Compound, Space group, System, Method, Remark, Result
fluorinated monoclinic HfO2(-111) surface with 18.3 F atoms per nm², -, "one impact of a neutral 50 eV Ne atom, incidence along the surface normal, impact parameter 1.14 Å with respect to F at height 1.0 Å and 1.30 Å with respect to Hf at depth 0.5 Å, surface temperature 0 K, depth counted downward from the top host atom", r²SCAN molecular dynamics, "one trajectory, not a mean", potential energy change at 435 fs 15.70 eV
non-crystalline SiO2 of normal mass density from a bond-switching simulation, -, "one Cl2 molecule, at one cell's bottleneck, in a ring of 8 Si and 8 O atoms, centred 2.41 Å from the nearest atom of the undisturbed glass, closest contact Cl to O 2.65 Å", rev-vdW-DF2 on r²SCAN+rVV10 geometries, not checked against measurements; the glass is a bond-switching model, "activation energy of permeability (peak of the lowest-barrier path across the glass, gas-phase reference) 1.69 eV; ETS − E_min for diffusion (TS: highest point of the easiest path through the glass, min: lowest-energy site) 1.86 eV"
4H-SiC, P63mc, "Cl on C's site next to P on Si's site, 4H polytype, charge 0, Cs symmetry", DFT (r2SCAN), -, average P–C bond length over 3 bonds to the defect P 1.810 Å; total spin magnetic moment 0 μB
"initially bare Si(100), with buckled dimers (p(2×2)), after adding 13.5 F per nm²", -, "one impact of a neutral 15 eV Ar atom, incident along the normal, aimed at a point 0.1 Å from the highest atom, which is F, on a line that passes 0.10 Å from F 1.0 Å above the top and 1.01 Å from Si 0.2 Å below the top, slab at 0 K", r²SCAN molecular dynamics, "the total energy wasn't well conserved; one trajectory, not a mean", final Ek(remaining atoms) at t = 534 fs 2.19 eV; ΔE_pot at end of run (534 fs) 5.91 eV; energy dissipated by the damping representing the surrounding solid by the end of the 534 fs run 6.66 eV
near-interface N_O in an a-Al2O3/a-InGaZn4O7 stack, -, "z = 0.3 Å into a-Al2O3 (z = 0 at interface 1), bonding neighbors: 1 Al, 1 Ga, 2 Zn", hybrid DFT (HSE06), one site in one model; the glass itself may hold the carrier; includes a wider rearrangement of the stack; not converged with the cell's size; an unsure charge correction; this method missed its lab check; includes rebonding, vertical charge transition level above the VBM of amorphous InGaZn4O7 (charge +4 → +5) -0.50 eV; relaxation energy after the vertical transition from charge +4 to +5 1.33 eV; ΔQ (+5/+4) 10.0 amu^½ Å
atomic H adsorbed on Al/Rh-terminated RhAl(110) precovered with 3.0 N(CH3)2 per nm², -, supercell area of 1.01 nm², rev-vdW-DF2, this method missed its lab check on clean surfaces, energy of formation from H2(g) -0.49 eV; ΔΔE_ads vs. clean surface (positive = weaker binding) 0.01 eV
GaN, -, "germanium-nitrogen pair (Ge_Ga–N_i), minimum-energy configuration at every charge state", hybrid DFT (HSE06), not checked against measurements, "ΔEf (q = 0) at a hydrostatic volume change ΔV/V0 = -1.5% 207 meV; ΔEf (q = 0) at a hydrostatic volume change ΔV/V0 = +1.5% -200 meV; ΔE_form (+2% biaxial strain, (001) plane, q = 0) -468 meV; formation enthalpy change of the defect in charge state 0 with uniaxial loading along [100] to -1% strain, preferred orientation 4 meV; formation enthalpy change of the defect in charge state 0 with uniaxial loading along [100] to +1% strain, preferred orientation -115 meV"
reaction Ir(CH2CHCHCH2)Cp(g) + 2/11 (CH3)3CNH2(g) → Ir(s) + CpH(g) + 25/22 CH2CHCHCH2(g) + 2/11 HCN(g), -, -, r²SCAN+rVV10//rev-vdW-DF2, "this method missed its lab check, putting depositions too far uphill", ΔEel for the reaction 0.31 eV; reaction free energy at 200 °C with each gas at 1 bar -0.79 eV; reaction free energy at 300 °C with each gas at 1 bar -1.00 eV; reaction free energy at 400 °C with each gas at 1 bar -1.21 eV
"Mo(110), with half a layer of O in threefold hollows (2×1), then modified (added F: 3.6 per nm²)", -, "recoil ejection of F from the surface, kick along the outward normal to the F atom, which has 3 F-Mo bonds to the surface and is outermost, 1.12 nm² cell at 0 K, one trajectory after a recoil of 5.296 eV", r²SCAN molecular dynamics, -, maximum restoring force on the F atom 2.79 eV/Å; F rise at F_max 0.71 Å; angle between the flight direction and the surface normal as the F comes clear 6 deg; parallel kinetic energy E∥ of F on clearing the surface 0.01 eV; slab KE as F clears the surface 0.09 eV; largest displacement of any substrate atom when the fluorine atom breaks free of the surface 0.14 Å
cleavage of H2O* into OH* and H* on the (0001) face of ruthenium predosed with 1.9 chd per square nanometre, -, "1.59 nm² cell, chd: 1,3-cyclohexadiene", harmonic transition-state theory on r²SCAN+rVV10//rev-vdW-DF2, the same calculation in rev-vdW-DF2 missed its lab check on clean surfaces' barriers; any barrier to entering the layer is left out, "log10 of the reactive sticking coefficient at 300 °C, neglecting site blocking by the layer -1.4"
Ir_i in amorphous AlN, -, "charge -1, Fermi level at the gap centre, ⟨lowest-energy site⟩ averaged over the simulation cells", PBEsol on r²SCAN geometries, not checked against measurements; a learned potential made the glass, solution energy relative to bulk Ir 2.41 eV; dissolution energy with respect to a free Ir atom -5.96 eV
a single Au adatom on graphene under 3% of biaxial tension, -, -, r²SCAN+rVV10, -, "nearest-neighbor C distance at the lowest-energy site 2.29 Å; had at the global-minimum site (zero at the clean surface's outermost atom) 2.40 Å; Bader charge in the ground-state adsorption site -0.06 e; abs(ms) of the adatom from Hirshfeld partitioning, lowest-energy adsorption site 0.76 μB"
oxygen vacancy near the Si2N2O/Si(001) interface, -, "layer: amorphous Si2N2O, distance from interface 1: 0.3 Å, bonded atoms: 2 Si", DFT (r2SCAN), one site in one model; one charge is only metastable; includes a wider rearrangement of the stack; not converged with the cell's size; the same calculation in HSE06 missed its lab check, energy of the +2/0 charge transition level above the valence-band maximum of silicon -0.04 eV
first transition state in the aqueous cleavage of the Si-O bond of Si(OH)3-OH by F⁻, -, "no further explicit waters, etchant at 1 mol/L, associative path; at this point: Si-F forms", ωB97M-V/SMD//B3LYP-D4, -, Si(central)–O(leaving) Wiberg index 0.72; intrinsic atomic orbital (IAO) charge on the Si center 1.93 e; leaving O atom charge (IAO) -0.94 e; forming-bond Si–F Wiberg index 0.17
monoclinic HfO2(010) between Mo(110) electrodes with 5.6 more O per nm², -, Hf atom (bonded to 1 H at 1.98 Å and 6 O at 2.06 to 2.29 Å; bonded to the added H; 2.7 Å into the monoclinic HfO2(010) from the electrode's outer plane) at interstitial H (1.6 Å into the monoclinic HfO2(010) from the electrode's outer plane) in a stack, PBEsol ΔSCF on r²SCAN geometries, "atoms' shifts narrowly missed their lab check; one small model of the interface; without the defect, a final state screened by an electron from the metal, up to 1 eV under the poorly screened one; the frozen core made Hf's shifts 21% too large in test molecules", defect-induced shift in the Hf 4f binding energy of the same atom -0.22 eV; initial-state Hf 4f binding energy shift relative to the same atom in the defect-free structure -0.29 eV; final-state component of the Hf 4f CLS vs. the same atom in the defect-free cell 0.07 eV
AlN, -, "hafnium-silicon pair (Hf_Al–Si_Al), charge -1, spin 1/2, about Cs symmetry, nucleus: Hf with 5 N at 2.00 to 2.93 Å and 1 Si at 2.58 Å, part of the defect and with the most spin", hybrid DFT (HSE06), -, Voronoi atomic spin population ρ 0.370 electrons; s-projected spin magnetization within the atom's PAW sphere 0.002 electrons; site-projected net spin of p character (PAW sphere) 0.004 electrons; Nd↑ − Nd↓ in the atom's PAW sphere 0.273 electrons
amorphous ternary oxide containing indium and zinc in a mole ratio of 5 to 1, -, "O atom (bonded to 4 In; 2.74 Å from the defect) at interstitial H (charge -1; as H on metal; nearest metals In at 1.9 Å, In at 2.0 Å, Zn at 2.7 Å, In at 2.9 Å and In at 3.5 Å)", HSE06 on r²SCAN geometries, such values missed their lab check; a learned potential made the glass; usually not the lowest form at this charge; includes a lasting rearrangement of the glass, ¹⁷O NMR quadrupolar coupling parameter C_Q -1.46 MHz
As on the Ga site near the interface of Al2O3 on As-terminated In0.5Ga0.5As(001), -, "distance 5.4 Å into In0.5Ga0.5As from interface 2, As-terminated (001) lower face of In0.5Ga0.5As meeting Al2O3, site coordinated by 4 As", hybrid DFT (HSE06), one site in one model; this method missed its lab check, "+2/+1 CTL relative to the In0.5Ga0.5As VBM 0.06 eV; energy from the +2/+1 defect transition level up to the In0.5Ga0.5As CBM 0.46 eV; E(+2/+1) − EV, with EV of amorphous Al2O3 3.64 eV; trap level (+2/+1) below EC of a-Al2O3 1.79 eV; +1/0 CTL relative to the In0.5Ga0.5As VBM 0.30 eV; energy from the +1/0 defect transition level up to the In0.5Ga0.5As CBM 0.22 eV"
beta-Ga2O3, -, "calcium-indium pair (Ca_Ga–In_Ga), charge +1, spin 1, on the Ga site with 6 O at a mean 2.00 Å and the Ga site with 6 O at a mean 2.00 Å, about C1 symmetry, nucleus: O with 2 Ga at 1.90 to 2.07 Å and 1 Ca at 2.31 Å, 3.67 Å from the atom with the most spin", r²SCAN on HSE06 geometries, in a test radical the isotropic part was over 25% off the all-electron value, "a_iso(¹⁷O) -45.9 MHz; axial component of the ¹⁷O hyperfine tensor, (A∥ − A_iso)/2 -53.9 MHz"
IrAl3, P63/mmc, "free-standing (11-20) nanofilm (thickness 0.43 nm), 2-layer slab at 300 K, current in the [1-100] direction", RPBE on rescaled r²SCAN geometries, not checked against measurements, ballistic electrical conductance per unit transverse length 2.62 G₀/nm; ballistic conductance per unit cross-sectional area 0.471 ×10¹⁵ S/m²; ballistic conductance per unit area normalised by its bulk value 1.85; fraction of bulk conductivity at the same constant scattering time 1.23
clean (100) facet of the cubic polymorph of TaN (distorted structure), -, "C atom (bonded to 3 H and Si; one of 3 alike) of intact adsorbed SiMe3(OMe), coverage 0.65 × 10¹⁴ cm⁻²", r²SCAN ΔSCF on r²SCAN+rVV10 geometries, "not checked against measurements; the thin slab distorts; the surface is metastable, as it has a lower form; the slab is probably too thin, so it may be 0.4 eV off; at best metastable, as a reacted form is lower; a charge-transfer final state, so the main line may lie higher", "core-level C 1s binding-energy shift (relative to C bonded to 3 H and Si in gaseous SiMe3(OMe), after adding the adsorbate-free surface's work function) -0.36 eV; final-state (screening) part of the C 1s shift (relative to C bonded to 3 H and Si in gaseous SiMe3(OMe), after adding the adsorbate-free surface's work function) -1.55 eV"
"ZrSSe monolayer (Se-Zr-S from the bottom) on SnS2, the upper layer displaced by 1/6 of the long diagonal of the cell relative to AbC CaB stacking", -, "heterostructure strained to a common lattice, labels start at the bottom plane, capital letters mark anions, AbC AbC stacking sits at 1/3", r²SCAN+rVV10, not checked against measurements, "stacking energy relative to AbC AbC 52.39 meV per unit cell; interlayer separation measured between the facing planes of atoms 3.453 Å; Δφ (electrostatic potential in vacuum, above minus below) -19.8 mV"
RuSi, Pm-3m, titanium substituting for ruthenium (Ti_Ru), PBEsol on r²SCAN geometries, -, magnetic moment on the Ti atom 0 μB
amorphous ternary oxide containing gallium and zinc in a mole ratio of 1 to 1, -, "O atom (neighbours Ga at 1.80 Å (which has 4 O), Zn at 1.88 Å (4 O), Zn at 2.03 Å (4 O)), quenched sample no. 2, free of defects, convolved with a 1 eV broadening function, energies calibrated on the observed peak of ZnO", r²SCAN with a full core hole, not checked against measurements; a learned potential made the glass, O K-edge XAS peak cross-section (1st of 3 peaks) 0.82 Mb; O K-edge absorption cross section at the 2nd of 3 peaks 1.18 Mb; O K-edge absorption cross section at the 3rd of 3 peaks 0.42 Mb
polar Pca2₁ Hf0.5Zr0.5O2 containing Be on 3.12% of cation sites together with compensating O-site vacancies on 1.56% of O sites, -, "(001) thin film, in-plane biaxial strain -2%, one Zr16Hf15BeO63 quasirandom supercell, homogeneous ferroelectric switching along the polar/spacer layer-exchange path", DFT (r2SCAN), not checked against measurements, "ΔEsw (switching barrier) 58.3 meV per formula unit; reaction energy of polarization switching, E_final − E_initial, without dopant rearrangement 13.1 meV per formula unit; ferroelectric polarization Ps along c, half of the total reversal 2P_s 52.0 μC/cm²"
B substituting for Si at the coincidence interface of tetragonal MoSi2(110) with TiN(001), -, "one solute atom per 1.06 nm², matched at 6:12 surface cells, rotated by 1.7°, TiN strained by 2.7% and -3.8%", DFT (PBEsol), "the same calculation in r2SCAN missed its lab check; an idealized interface, with no sites tried inside the TiN", "Rice-Wang change in work of separation per solute atom, solute on the MoSi2 fracture surface (negative if embrittling) 0.75 eV"
"adsorbed SiHCl2 on tetragonal MoSi2(112) (Si termination, 5.6 I/nm² preadsorbed)", -, supercell area of 1.24 nm², optB88-vdW//rev-vdW-DF2, "the same calculation in rev-vdW-DF2 missed its lab check on clean surfaces; the surface itself rearranges; the layer rearranges into a higher form than its reference, and a lower one may exist; the search may have missed a lower arrangement of the layer", "formation energy referenced to gas-phase HCl, SiH4 and H2 -1.63 eV"
low-density a-InGaZnO4 model with ρ = 4.75 g·cm⁻³, -, "O atom (of a hydroxyl; neighbours In at 2.20 Å (which has 4 O), In at 2.25 Å (5 O), In at 2.34 Å (6 O); H at 0.972 Å; 0.97 Å from the defect) at interstitial H (charge +1; as a hydroxyl; nearest metals In at 2.5 Å, In at 2.6 Å, In at 2.7 Å, Zn at 2.9 Å and Ga at 3.2 Å), broadening = 1 eV, energy calibrated to expt. ZnO peak", LAK with a full core hole on r²SCAN geometries, not checked against measurements; a learned potential made the glass, O K-edge XAS peak cross-section (1st of 2 peaks) 1.40 Mb; O K-edge absorption cross section at the 2nd of 2 peaks 0.90 Mb
"TiO2:Al,H (rutile, 1 Al_Ti + 1 H_i in 8 f.u.)", -, "lowest-energy configuration found, (101) film coherently strained to MoO2, space group P1", DFT (PBEsol), not checked against measurements; for one orientation of the dopants; the film keeps a shear from its dopants' order, in-plane strain εa imposed through the basal lattice constant (tensile > 0) 5.64 %; strain applied to the film plane via the c lattice parameter (tension positive) -5.50 %
silicon–carbon bond rupture by F⁻ together with NH4⁺ in water for the Si(OH)F2–CH3 cluster representing a low-k organosilicate, -, "extra explicit H2O: 3, etchant: 1 mol/L, preassociated, mechanism: associative", PBE0-D3(BJ)/SMD//B3LYP-D4, this method missed its lab check; the change with temperature is unreliable, log10 of the pseudo-first-order Eyring rate constant per bond in s⁻¹ at 80 °C and 1 mol/L preassociated etchant -11.4
the gas-phase dissociative ionization e⁻ + Te(OH)(OtBu) → Te(OtBu)⁺ + OH + 2 e⁻, -, -, CCSD(T)//ωB97X-D3(BJ), not checked against measurements, thermochemical onset at 0 K 10.85 eV
AlRu, Pm-3m, "bromine trapped by the ruthenium vacancy, 8 Al and 6 Ru around the bromine atom", RPBE on rescaled r²SCAN geometries, "not checked against measurements; the small cell strains the interstitial, raising its energy", "interstitial Br–vacancy binding energy without zero-point correction (positive = attractive) 4.94 eV; Br–vacancy binding energy (relative to interstitial Br, positive for attraction, with r2SCAN ZPE correction) 4.98 eV"